First-principles data

We ran DFT (LDA) on the (010) surface plane of TiMoP<sub>2</sub> in Imm2 (9.8 Å thick) (remark: doubtful: the average over energy may be far from the value at the Fermi level itself, and can even change the other way) and found that its density of electronic states g(E) within roughly 0.2 eV on either side of the Fermi level is 0.527 states/eV per atom.
We ran DFT-PBE on the (010) surface plane of Ca<sub>2</sub>AgGa in Amm2 (4.1 Å thick) and found that its density of electronic states g(E) within roughly 0.2 eV on either side of the Fermi level is 0.746 states/eV per atom.